Calculated properties

According to r2SCAN, Ta3Mo (Immm) has a volume per atom of 17.4 Å^3/atom.

According to rVV10, AlSiTe3 (P-31m) has a volume per atom of 29.9 Å^3/atom.

At the r2SCAN+rVV10+SOC level, FeC4O4 (Ibam) (on the lattice of RuC4O4) shows a calculated direct band gap of 2.000 eV.

According to AM05, Zn2Mg2SeTe3 (R3m) (+1% uniaxial strain along [11-20]) has a volume per atom of 29.3 Å^3/atom.

According to PBEsol, B3N2P (I-4m2) has an elastic tensor component C33 of 567.7 GPa, an elastic tensor component C44 of 293.6 GPa, a polycrystalline Poisson's ratio ν (Hill average) of 0.148, a H_V (empirical estimate) of 38.22 GPa, an aggregate compressional wave velocity V_P of 13.56 km/s and a polycrystalline transverse sound velocity of 8.720 km/s.

At the B3LYP+SOC level, Ag2CdSiSe4 (I-42m) (+1% uniaxial strain along [001]) shows a volume per atom of 27.4 Å^3/atom.

At the optB88-vdW level, WTiSe3Te (P3m1) shows an electronic DOS in a window of about ±0.4 eV centered on the Fermi energy of 0.435 states/eV per atom.

According to r2SCANh, Cs2PdSe2 (Immm) (on the lattice of Cs2PdS2) has a calculated direct band gap of 2.380 eV.

According to r2SCAN, Nb2AlN (R-3m) has a calculated energy band gap of 0.00 eV.

According to PBEsol, CdZn4Se4Te (R3m) (at 1.5 GPa) has a volume per atom of 23.9 Å^3/atom.

At the PBEsol level, BaIrSiO6 (P312) (+2% uniaxial strain along [11-20]) shows a net magnetic moment μ of 0.13 μB/atom.

At the HSE06 level, MoRu (Pmma) (remark: doubtful) shows an average v_F of 4.981 10⁵ m/s.